DFT results

At the PBEsol level, Rh3Ni (space group P63/mmc) (at 8 GPa) shows a lattice constant a of 5.237 Å, a lattice constant c of 4.230 Å, a density of 12.14 g/cm³, a mean distance to the nearest neighbour of 2.583 Å and a mean distance from the Rh site to its 12 nearest neighbours of 2.611 Å.
At the rev-vdW-DF2 level, Mo₃WS₂Se₄Te₂ (space group P3m1) shows a lattice constant a of 3.324 Å, a lattice constant c of 26.24 Å, a density of 7.321 g/cm³ and a mean distance to the nearest neighbour of 2.561 Å.